First-principles data

When NaLi3S2 (P21/m) is calculated with Pollmann-Büttner model on r²SCAN+rVV10, with the ions' screening, the binding energy of the direct exciton including lattice screening is 0.0791 eV and the phonon-screened direct exciton radius is 9.2 Å.

We ran Pollmann-Büttner model on r²SCAN+rVV10, with the ions' screening on PbI2 (P-3m1) and found that its binding energy of the direct exciton including lattice screening is 0.0601 eV and its phonon-screened direct exciton radius is 11.9 Å.

When RbPbIBr2 (P4/mbm) is calculated with Pollmann-Büttner model on r²SCAN+rVV10, with the ions' screening, the binding energy of the direct exciton including lattice screening is 0.0321 eV and the phonon-screened direct exciton radius is 18.6 Å.

We ran Pollmann-Büttner model on r²SCAN+rVV10, with the ions' screening on Ba2CdSe3 (Pnma) and found that its binding energy of the direct exciton including lattice screening is 0.0335 eV and its phonon-screened direct exciton radius is 18.5 Å.

When RbTl3Br4 (Pm-3m) is calculated with Pollmann-Büttner model on r²SCAN+rVV10, with the ions' screening, the binding energy of the direct exciton including lattice screening is 0.0669 eV and the phonon-screened direct exciton radius is 13.0 Å.

We ran Pollmann-Büttner model on r²SCAN, with the ions' screening on Na2SnSe3 (Aea2) and found that its binding energy of the direct exciton including lattice screening is 0.0645 eV and its phonon-screened direct exciton radius is 13.2 Å.

We ran Pollmann-Büttner model on r²SCAN, with the ions' screening on LiBC (P63/mmc) and found that its binding energy of the direct exciton including lattice screening is 0.0066 eV and its phonon-screened direct exciton radius is 71.2 Å.

When KAcS2 (R-3m) is calculated with Pollmann-Büttner model on r²SCAN+rVV10, with the ions' screening, the binding energy of the direct exciton including lattice screening is 0.2092 eV and the phonon-screened direct exciton radius is 4.8 Å.